crystal	symmetry	system	theory	H atoms taken up per formula unit
chalcopyrite AgInS2	No. 122	element: H	the filling of voids (r2SCAN+rVV10)	4
monoclinic La2OSe2	No. 14	element: H	the filling of voids (a learned potential's choice of filling)	1